DFT results

1. O at the (20-21)[1-210] symmetric tilt grain boundary of hcp Ru, Γ = 1/0.72 atoms/nm²: DFT (r2SCAN) (remark: only its sign was checked against measurements; the host has moments that may be an artifact) Rice-Wang strengthening energy per solute atom (positive = strengthening, negative = embrittling), solute in its most stable site on either fracture surface -2.98 eV, change in ideal work of separation per area, solute in its most stable free-surface site on either side -0.67 J/m^2
2. Re at the Σ19 (116)[1-10] symmetric tilt grain boundary in bcc Mo, one solute atom per 0.61 nm²: DFT (r2SCAN) (remark: only its sign was checked against measurements) Rice-Wang change in cleavage work per impurity atom (negative when embrittling), impurity left in place on cleavage 0.67 eV, ΔW<sub>sep</sub> (solute at its as-cleaved surface site) 0.18 J/m^2
3. N impurity at the Σ5 (210)[001] symmetric tilt grain boundary in face-centered cubic Cu, Γ = 1/0.86 atoms/nm²: DFT (r2SCAN) (remark: only its sign was checked against measurements) Rice-Wang change in cleavage work per impurity atom (negative when embrittling), impurity left in place on cleavage -0.38 eV, ΔW<sub>sep</sub> (solute at its as-cleaved surface site) -0.07 J/m^2